Computed values

## ruthenium (space group P6_3/mmc), ordered alloy with P substituting for 1 of 16 Ru atoms, neutral Ru15P cell of symmetry Pm
RPBE results
average cell edge a reduced to the host unit cell: 2.727 angstrom
mean cell parameter c, normalised to the host cell: 4.322 angstrom

## AlN (space group P63mc), ordered alloy with Te on 1 of 8 N sites, wurtzite structure, neutral Al8N7Te cell of symmetry P3m1
DFT (PBEsol) results
average cell edge a reduced to the host unit cell: 3.257 angstrom
mean cell parameter c, normalised to the host cell: 5.274 angstrom

## copper (space group Fm-3m), ordered alloy with Si substituting for 1 of 16 Cu atoms, Cu15Si cell with Im-3m symmetry, no net charge
RPBE results
average cell edge a reduced to the host unit cell: 3.673 angstrom

## TiN (space group Fm-3m), ordered alloy with B on 1 of 8 N sites, neutral Ti8N7B cell of symmetry Fm-3m
RPBE results
average cell edge a reduced to the host unit cell: 4.302 angstrom

## GaAs (space group F-43m), ordered alloy with Sn on 1 of 8 Ga sites, neutral Ga7SnAs8 cell of symmetry F-43m
DFT (r2SCAN) results
average cell edge a reduced to the host unit cell: 5.764 angstrom

## molybdenum (space group Im-3m), ordered alloy with Hf substituting for 1 of 16 Mo atoms, Mo15Hf (Pm-3m), neutral cell
DFT (r2SCAN) results
average cell edge a reduced to the host unit cell: 3.169 angstrom

## indium phosphide (space group F-43m), ordered alloy with Si substituting for 1 of 8 P atoms, In8P7Si (F-43m), uncharged cell
RPBE results
average cell edge a reduced to the host unit cell: 6.038 angstrom